Calculated properties

compound & space group & case & functional & remark & result \\
\hline
Cu2AgPd3 & P-3m1 & Vac_Pd^0 (next to 3 Ag, 3 Cu and 6 Pd), 54-atom host supercell, chemical potentials taken from the elemental phases & PBEsol & - & energy of formation 1.72 eV \\
NiIr9Ru2 & P4/mmm & Vac_Ni^0, 48-atom simulation cell & r2SCAN & - & density of states N(E) averaged over approximately EF ± 0.4 eV 0.936 states/eV per atom \\
Ti3Au4 & I4/mmm & neutral Au vacancy (10-fold site), 35-atom cell, Au-rich & r2SCAN & - & energy of formation 1.52 eV \\
Co8MnAl3Ga4 & Pm-3m & - & SevenNet-0 (machine-learned potential) & - & cell volume per atom 11.8 Å³ per atom \\
MnSrAsO6 & P312 & O_i^0, 27-atom simulation cell & OFR2 & doubtful: the run may have ended in a false, metastable or unconverged electronic or spin state & density of states N(E) averaged over approximately EF ± 0.4 eV 0.325 states/eV per atom; electron spin polarization in an energy window around EF 65.33 %; total spin magnetic moment of the cell 7.219 μ_B; largest local magnetic moment (spin contribution) 2.439 μ_B \\
V2Ta4Si5 & C2/c & As_Si (next to 3 Si, 5 Ta and 2 V), 1-in-20 replacement & LDA & doubtful: it includes the strain energy of another functional's geometry & energy of substitution 0.65 eV \\
Au2ScYGe2 & P3m1 & - & PBEsol & - & minimum optical phonon frequency ω_min at the Γ point (imaginary modes negative) 70.64 1/cm \\
Cd2Mg2Se3Te & Cm & Vac_Se^0 (next to 1 Cd and 3 Mg), 32-atom host supercell, chemical potentials taken from the elemental phases & r2SCAN+SOC & doubtful: it includes the strain energy of another functional's geometry & energy of formation 4.00 eV \\
CuTaTi & P4/nmm & (100) face, 8.0 Å thick film & HSEsol & - & calculated bandgap 0.00 eV \\
C2N2H5Cl & Cmc21 & - & rSCAN & doubtful & electron effective mass 3.48 m₀ \\
InYO3 & P63cm & C_O (site 3 of 4), 1-in-18 replacement & rMS-RPBEl & - & total spin magnetic moment of the cell 2.001 μ_B; largest local magnetic moment (spin contribution) 0.766 μ_B \\
Pt3PdLa6Ge4 & C2 & - & HSE06 & - & calculated bandgap 0.00 eV \\
reidite (ZrSiO4) & I41/a & Co substituting for Si, 1 in 4 & GW (G₀W₀@r2SCAN) & - & calculated energy separation between the highest filled and lowest empty states 2.042 eV \\
Pd4MgSb & C2/m & Vac_Mg^0, 36-atom host supercell, chemical potentials taken from the elemental phases & HSE06 & doubtful: it includes the strain energy of another functional's geometry & energy of formation 2.16 eV \\
Si4Ge3Sn & Cmm2 & Co_Si (next to 1 Ge, 2 Si and 1 Sn), 1-in-16 replacement & r2SCAN & - & a-axis lattice constant 8.018 Å; cell parameter along the b axis 7.965 Å; c lattice constant 5.635 Å; ⟨d⟩ from the doped site to its 4 NNs 2.333 Å; relative change in volume per atom -0.945 % \\
Bi3Zr4 & I-43d & Vac_Zr^0, 28-atom simulation cell & r2SCAN & - & density of states N(E) averaged over approximately EF ± 0.4 eV 0.742 states/eV per atom \\
SnGaMg4 & P4/mmm & (101) face, 11.4 Å thick film & r2SCAN+D3(BJ)-ATM & - & surface energy 0.73 J/m^2 \\
Al2AuZr & - & (001)-oriented slab, thickness ≈ 13 Å, indices referred to the ordered cell, Sn substituted for the outermost Al & HSE06 & - & calculated bandgap 0.00 eV \\
CrInFBr2 & P4/mmm & In_Cr^0, 30-atom simulation cell & PBEsol & - & density of states N(E) averaged over approximately EF ± 0.4 eV 0.147 states/eV per atom; total spin magnetic moment of the cell 18.98 μ_B; largest local magnetic moment (spin contribution) 3.133 μ_B \\
cubic MnCsCl3 & - & - & MS-B86bl & - & largest local magnetic moment (spin contribution) 4.490 μ_B \\
Al3InP4 & P-4m2 & - & r2SCAN & - & calculated widest gap in the density of states around EF 1.873 eV; calculated energy separation between the highest filled and lowest empty states 1.873 eV \\
NiPdGe2 & P21/m & - & HISS & - & density of states N(E) averaged over approximately EF ± 0.2 eV 0.239 states/eV per atom \\
CrCu2S4 & - & Vac_Cu^0 in a sheet, 28-atom simulation cell & r2SCAN & - & calculated energy separation between the highest filled and lowest empty states 0.195 eV \\
MoAl2O6 & P42/mnm & (100) face, 6.7 Å thick film & GW (G₀W₀@r2SCAN) & - & calculated bandgap 3.18 eV \\
YNi2Zn4 & I4/mmm & (101) surface, 11.7 Å film & LDA & - & density of states N(E) averaged over approximately EF ± 0.2 eV 0.620 states/eV per atom \\
scheelite-type VYO4 & I41/a & Ag_Y, 1-in-4 replacement & r2SCAN & - & total spin magnetic moment of the cell 2 μ_B; largest local magnetic moment (spin contribution) 0.650 μ_B \\
NpCs2Br6 & Fm-3m & (111) face, 6.3 Å thick film & r2SCAN & doubtful & workfunction 5.28 eV \\
Sc2BaSe4O12 & P-1 & Sc_i^0, 38-atom host supercell, chemical potentials taken from the elemental phases & PBEsol & - & energy of formation -2.66 eV \\
Co4B6O13 & I-43m & - & B3LYP & not the ground state & calculated widest gap in the density of states around EF 4.429 eV; calculated energy separation between the highest filled and lowest empty states 4.429 eV; largest local magnetic moment (spin contribution) 2.594 μ_B \\
FeMn3B4 & Pm & - & MACE-MPA-0 (machine-learned potential) & - & bulk elastic modulus 219 GPa \\
Ni2Pd & P-3m1 & (10-10) face, 9.0 Å thick film & LDA & - & workfunction 4.94 eV \\
SrAg2Te2 & P-3m1 & (10-11) surface, 7.1 Å film & r2SCAN+SOC & doubtful: it includes the strain energy of another functional's geometry & surface energy 0.21 J/m^2 \\